Calculated properties

Crystal, Space group, Case, Functional, Remark, Result
Mg3SSe2, Imm2, -, PET-MAD-S 1.6 (machine-learned potential), -, average volume per atom 25.1 Å³/atom
Li8GeO6, R-3, -, DFT (PBEsol), -, Hill shear modulus 67.75 GPa; Young's modulus (Voigt–Reuss–Hill average) 167.8 GPa; C11 198.9 GPa; C12 70.16 GPa; C13 57.90 GPa
orthorhombic Ti2ZrHfO8, C222, uniaxial strain ∥ [010]: -2%, DFT (PBEsol), -, total energy per atom referenced to zero strain 2.166 meV/atom; uniaxial stress σ (positive in tension) -2.558 GPa
ZrSn3C4, P-43m, +1.5% uniaxial strain along [001], SevenNet-0 (machine-learned potential), -, total energy per atom referenced to zero strain 1.321 meV/atom; uniaxial stress σ (positive in tension) 1.735 GPa
YSbS3, -, freestanding sheet, DFT (PBE), -, CBM depth below vacuum 4.29 eV
monoclinic Al2InSc3N6, Cm, "ε_biax = +1.5% in the (001) plane, all other strains zero", DFT (PBEsol), doubtful, average electronic part of the relative permittivity 8.644; long-wavelength index of refraction (isotropic average) 2.940
NbZrSi4, F222, at 2.5 GPa, DFT (PBE), -, calculated electronic band gap 0.00 eV
CdGeSe3, -, freestanding sheet, DFT (PBEsol), -, DOS within ~0.2 eV of EF 0.433 states/eV per atom
L12 Pt3Ti, Pm-3m, -, WC, -, mean carrier speed at the Fermi energy 2.779 10⁵ m/s
orthorhombic TiWHfO6, Imm2, -, DFT (PBE), -, average volume per atom 10.2 Å³/atom
SnGe, Pmma, -, DFT (PBE), doubtful, DOS within ~0.2 eV of EF 0.114 states/eV per atom
FeSb2, I4/mcm, "+1% uniaxial strain along [001], other dimensions held", DFT (PBEsol), -, net magnetization 0.00 μB/atom
monoclinic In2Li2SeS3, C2, -, r2SCAN meta-GGA, -, directionally averaged hole effective mass (harmonic mean) 0.622 m₀; Hill shear modulus 17.18 GPa; Young's modulus (Voigt–Reuss–Hill average) 44.91 GPa; Poisson's ratio (Voigt–Reuss–Hill average) 0.307; longitudinal wave speed cL in a polycrystal 4.098 km s⁻¹
orthorhombic WTi, Cmmm, -, WC, -, DOS within ~0.2 eV of EF 1.359 states/eV per atom; mean carrier speed at the Fermi energy 4.168 10⁵ m/s
TiAs, P63/mmc, -, DFT (PBE), -, heat of formation -0.92 eV per atom
tetragonal PbCsBr2I, P4/mmm, -, DFT (PBEsol), -, unit cell dimension a 5.881 angstrom; lattice constant c 6.283 angstrom; mass density 4.790 g/cc; nearest-neighbor distance averaged over all atoms 3.224 angstrom; minimum first-shell distance around I 3.141 angstrom; longest I–X distance (X = first-shell neighbor) 3.141 angstrom